Calculated properties

With one-shot HSE06 on r2SCAN+rVV10 orbitals and geometries, we obtain for a free-standing (0001)-cut membrane of corundum-structured Al2O3 (R-3c) comprising 8 cationic layers (indexing cell 4.8 × 4.8 × 13.0 Å, biaxial strain: -2%, adsorbates: none) (remark: not checked against measurements; the k-mesh can miss a band edge) an electron affinity from the bulk CBM, averaged over both surfaces of -1.44 eV. Calculations on a Ga atom (bonded to 5 O; 3.21 Å from the defect) at an O vacancy (charge +2; the missing O was bonded to 2 In and 1 Zn; nearest metals In at 2.2 Å, Zn at 2.3 Å, In at 2.4 Å, Ga at 3.2 Å and In at 3.5 Å) in low-density non-crystalline InGaZnO4 (mass density 4.75 g/cm³) with DFT (r2SCAN) (remark: not checked against measurements; a learned potential made the glass; includes a lasting rearrangement of the glass; without the cell's charged background, about 0.2 eV higher per unit of positive charge; with the core hole its sign may differ) yield a Ga 1s XPS binding energy shift (initial-state approximation) referenced to the mean of all Ga sites in the defect-free film of 0.45 eV and an initial-state ΔBE(Ga 1s) vs. the same atom without the defect of 0.31 eV. Calculations on F on O's site in amorphous In-Ga oxide (In:Ga = 1:5) (at an O site originally bonded to Ga at 1.84 Å, Ga at 1.87 Å, In at 2.09 Å) with HISS (remark: a learned potential made the glass; not checked against measurements; one site in one model; includes a lasting rearrangement of the glass) yield a reaction energy Er for occupying the vacant O site from ½F2 (charge state going from 0 to +1, electron chemical potential at the CBM, negative if downhill) of -4.18 eV and a reaction energy Er for occupying the vacant O site from ½F2 (charge state going from +2 to +1, electron chemical potential at the CBM, negative if downhill) of -6.37 eV. With transition-state theory on r2SCAN+rVV10, we obtain for the reaction Ru(tmm)(CO)3 → Ru(tmm)(CO)2* + CO* (Ru(tmm)(CO)3 = tricarbonyl(trimethylenemethane)ruthenium) on clean (100) surface of TiN (cell footprint 1.16 nm², gas pressure set to 10 Pa) (remark: this method missed its lab check on sticking probabilities) an activation energy for reaction out of the adsorbed state from the Arrhenius equation at 250 °C of 0.74 eV, a log10(ν / s⁻¹) of the reaction out of the adsorbed state at 250 °C of 13.1, a log k (base 10, k in s⁻¹) for the surface reaction from the adsorbed state at 250 °C of 6.0, a log10 of the back-reaction rate constant in s⁻¹ at 250 °C of 4.4 and a log10(forward TOF / s⁻¹) at 250 °C, without the back reaction of 4.1.